## monoclinic SrPtPd2As (C2/m), Ba at the Sr position, 1/6 substitution
r²SCAN results
energy of substitution: 0.22 eV

## HgZnSTe (P-4m2), As substituting for Te (next to 4 Hg), 1 in 8
PBEsol0 results
calculated HOMO-LUMO gap: 0.000 eV
maximum spin magnetic moment on a single atom: 0.243 Bohr magnetons

## cubic SrPd4In (F-43m), Cu at the Pd position, 1/16 substitution
GGA-PBEsol results
energy of substitution: 0.27 eV

## cubic TiTaNbIr(1 1 0) surface (F-43m), film thickness 11.2 Å
SevenNet-0 (machine-learned potential) results
surface energy γ: 1.98 J/m²

## rhombohedral HfSnS2 (R-3m), neutral Sn-site vacancy, 36-atom host supercell, chemical potentials taken from the elemental phases
GGA-PBEsol results
formation energy E_f: 0.28 eV

## orthorhombic LaTaN2O (Pmc21), neutral Ta-site vacancy, 40-atom host supercell, chemical potentials taken from the elemental phases
r²SCAN results
formation energy E_f: 13.46 eV

## monoclinic Cu5Pd3Sn3 (Cm)
HLE17 results
DOS within ~0.4 eV of EF: 0.298 states/eV per atom

## Zr2Pt2GaBi (I-42d), (110) surface, 4.5 Å film
GGA-PBEsol results
surface energy γ: 1.61 J/m²